Simulation summary

At the GW (G₀W₀@PBE) level, LaYO$_3$ (P3m1, no. 156) (biaxial ε$_∥$ = -3.6%, (11$\bar{2}$0) plane) shows a calculated lowest direct band-gap energy E$_{dir}$ of 5.696 eV.